Computed values

Task: estimate the HSE06 result for a near-interface Si vacancy at SiO2 on Si(001) (model 3) (2.0 Å deep on the Si side of interface 2, 4 Si bonds at the site) (remark: one site in one model).
Answer: net spin moment (charge state +1) 1 μB, shortest distance across the vacancy, Si-Si (charge state +1) 2.90 Å and largest Hirshfeld spin of one atom, on Si (charge state +1) 0.44 μB

Task: estimate the HSE06 result for near-interfacial V_O defect with one N atom added, a-SiO2 on a-InGaZnO4, model #2 (0.5 angstroms inside the InGaZnO4 (amorphous) from interface 1) (remark: one site in one model).
Answer: net spin moment (charge state -1) 0.00 μB, length of the N atom's shortest bond, to Si (charge state -1) 1.711 Å and intrinsic atomic orbital (IAO) charge of the N atom (charge state -1) -1.36 e

Q: What does HSE06 give for a Si dangling bond (backed by three C) with added SH near the interface of SiO2 on the polar faces of 4H-SiC (0.8 Å into the 4H-SiC from its (0001) silicon-face interface with SiO2 (interface 1)) (remark: one site in one model; the passivant also bonds to other atoms)?
A: The net spin moment (charge state +2) is 0.00 μB.